First-principles data

- Ti/W(110), single adatom at a close-packed step: transition-state theory on r2SCAN+rVV10 (remark: this method missed its lab check on barriers; the slab's magnetism may be an artefact) rate per path of descending the step by a hop (25 °C) 2.1e-13 s⁻¹, rate per path of descending the step by a hop (100 °C) 2.5e-08 s⁻¹, rate per path of descending the step by a hop (250 °C) 0.016 s⁻¹, rate per path of descending the step by a hop (400 °C) 26 s⁻¹
- a single Ir adatom at a close-packed step of Ag(100): transition-state theory on RPBE with r2SCAN+rVV10's prefactor (remark: the same calculation in r2SCAN+rVV10 missed its lab check on barriers; the adatom is metastable, as it's lower once it enters or rearranges the surface) rate per path of descending the step by a hop (25 °C) 3.6e-09 s⁻¹, rate per path of descending the step by a hop (100 °C) 6.2e-05 s⁻¹, rate per path of descending the step by a hop (250 °C) 4.2 s⁻¹, rate per path of descending the step by a hop (400 °C) 2000 s⁻¹
- isolated Pd adatom at the A step of stepped Hf(0001) (square microfacet): transition-state theory on RPBE with PBEsol's prefactor (remark: the same calculation in r2SCAN+rVV10 missed its lab check on barriers; the slab's magnetism may be an artefact) rate per path of descending the step by a hop (25 °C) 8.2e-06 s⁻¹, rate per path of descending the step by a hop (100 °C) 0.027 s⁻¹, rate per path of descending the step by a hop (250 °C) 270 s⁻¹, rate per path of descending the step by a hop (400 °C) 44000 s⁻¹
- isolated Au adatom at the A step of stepped Zn(0001) (square microfacet): transition-state theory on r2SCAN+rVV10 (remark: this method missed its lab check on barriers; only a scale, as the barrier is under 3 kT) rate per path of descending the step by a hop (25 °C) 4e+11 s⁻¹, rate per path of descending the step by a hop (100 °C) 5e+11 s⁻¹, rate per path of descending the step by a hop (250 °C) 6.3e+11 s⁻¹, rate per path of descending the step by a hop (400 °C) 7.3e+11 s⁻¹